DFT results

[DFT-PBEsol] LiBiHf2O6 (lithium bismuth hafnium oxide) in No. 146: volumetric mass density = 8.691 g/cm3, mean nearest-neighbor separation = 2.078 Å, lattice parameter along the a axis = 5.581 Å, lattice parameter c = 14.21 Å, average distance from Hf to its 3 nearest neighbors = 2.024 Å
[DFT-PBEsol] MgMo4Al intermetallic in No. 12, Al_{Mg}[0] defect, 36-atom supercell, elemental reference states: formation energy E_f = -1.5 eV
[DFT-PBEsol] In2AlP3 (indium aluminum phosphide) in No. 164, Ga_{Al} defect, 1 in every 4 substituted: lattice parameter along the a axis = 3.767 Å, lattice parameter c = 9.224 Å, mean dopant-site bond length (CN = 6) = 2.575 Å, change in average atomic volume = 0.241 %
[DFT-r2SCAN] Sn2ZrPtS4Se4, Sn_{Se}[0] defect (next to 1 Pt and 2 Sn) in a sheet, 36-atom supercell, elemental reference states: formation energy E_f = 1.3 eV
[DFT-PBE] CaSeO4 in I41/a: volume per atom = 13 Å^3/atom
[DFT-PBE] beta-Si3N4 in No. 176, (0001) face, 4.4 Å thick layer: VBM depth below vacuum = 5.8 eV
[DFT (LDA)] ScAl2N3 (scandium aluminum nitride) in No. 164, H_{i}[0] defect, 36-atom supercell, elemental reference states (remark: doubtful: it includes the strain energy of another functional's geometry): formation energy E_f = 1.4 eV
[DFT-PBEsol] Th2Al intermetallic, (101)-oriented film, roughly 9 Å in thickness, outermost Al sites occupied by Au: E_vac − E_F = 3.3 eV
[DFT-PBE] W2MoGeSi5 in No. 8, (010) face, 9.1 Å thick layer: E_vac − E_F = 4.5 eV
[DFT-PBEsol] B1 AlN: calculated VBM–CBM gap = 4.5 eV; vs experimental value: AlN (phase not stated): band gap = 6.2 eV (298 K, second group's measurement, ±0.1 eV, optical absorption)
[DFT (LDA)] Zn5S3Se2 in No. 5, (100) face, 8.6 Å thick layer: CBM depth below vacuum = 4.3 eV
[optB88-vdW] Cd2ZnTe3 in Imm2: calculated lowest direct bandgap = 0.892 eV
[DFT-PBEsol] VMoGe4 (vanadium molybdenum germanide) in No. 11, (100) face, 18.9 Å thick layer: E_vac − E_F = 4.8 eV
[DFT-PBE] WMoGeSi3 in P4mm, Pb substituting for Mo, 1 in 4: density of states within about 0.4 eV of the Fermi energy = 0.326 states/eV per atom
[DFT-PBEsol] MnFe2Si in Fm-3m, (110) surface, 7.8 Å film (remark: doubtful): surface energy = 2.7 J/m²
[DFT-PBE] ZrTiGeSi3 in No. 5: density of states within about 0.4 eV of the Fermi energy = 0.358 states/eV per atom
[GFN1-xTB (tight binding)] SnSi3Ge4 in No. 160, Si_{Sn}[0] defect, supercell size: 32 atoms: density of states within about 0.4 eV of the Fermi energy = 0.074 states/eV per atom
[DFT-PBEsol] Mg2GeSiN4 in No. 4: directionally averaged hole effective mass (harmonic mean) = 1.589 m_0
[HSE06@PBE] SnSi3 in C2/m, (100) surface, 13.2 Å film, hydrogen-capped: calculated lowest direct bandgap = 1.472 eV
[DFT-PBEsol] MoAl12 intermetallic in No. 204, (001) face, 7.5 Å thick layer (remark: doubtful): density of states within about 0.2 eV of the Fermi energy = 0.391 states/eV per atom
[PBE+D3(BJ)] NbMoS3Se in No. 156, Br_{S} defect (site 2 of 3), 1 in every 12 substituted: energy of substitution = 0.5 eV
[HSEsol] CaZn5O6 (calcium zinc oxide) in No. 156, V_{O}[0] defect (site 2 of 6), supercell size: 36 atoms: calculated largest E_g near the Fermi energy = 1.777 eV, calculated energy separation between the highest filled and lowest empty states = 1.777 eV
[DFT-PBEsol] YSc2In3N6 (yttrium scandium indium nitride) in No. 12, (100) face, 20.9 Å thick layer: VBM depth below vacuum = 4.4 eV
[r²SCAN+rVV10] NbWGe2Si2 in Cm, (010) surface, 6.6 Å film: density of states within about 0.2 eV of the Fermi energy = 0.503 states/eV per atom
[DFT-PBEsol] Cu4ICl3 in No. 215: volumetric mass density = 4.971 g/cm3, mean nearest-neighbor separation = 2.340 Å, lattice parameter along the a axis = 5.461 Å, average distance from I to its 4 nearest neighbors = 2.543 Å, average distance from Cl to its 4 nearest neighbors = 2.311 Å
[DFT-PBEsol] GeSi2 in No. 156, Li_{i}[0] defect, supercell size: 24 atoms: maximum host-atom displacement Δr_max = 0.101 Å
[SevenNet-l3i5 (machine-learned potential)] In4Al2PAs5 in No. 8: volume per atom = 27 Å^3/atom
[DFT-PBEsol] InGa2SbAs2 in P3m1, neutral H interstitial, 24-atom cell, from the pure elements: formation energy E_f = 1.2 eV
[DFT-PBEsol] Sn3PbSe4 (tin lead selenide) in No. 221: formation energy from the elements = -0.5 eV atom⁻¹
[DFT-r2SCAN] Mg3MnZn2O6 (magnesium manganese zinc oxide) in No. 156 (remark: not the ground state): density of states within about 0.4 eV of the Fermi energy = 0.024 states/eV per atom, spin polarization ratio near the Fermi energy = 64.98 %, largest atomic spin magnetic moment = 3.946 Bohr magnetons
[PET-MAD-S 1.6+D3(BJ) (machine-learned potential)] AlInGa6P4As4 in No. 1: G_Hill = 42.24 GPa, Young's modulus E in the Hill approximation = 105.9 GPa, highest Gamma-point phonon wavenumber of the calculated cell = 404.8 cm-1, formation energy referenced to the Cm phases of InGa3P2As2 and AlGa3P2As2 = 1.559 meV/atom
[DFT-PBEsol] TaNbC2 (tantalum niobium carbide) in No. 123, V_{Ta}[0] defect, supercell size: 32 atoms: average outward displacement of the defect's nearest neighbors = 0.021 Å, maximum host-atom displacement Δr_max = 0.067 Å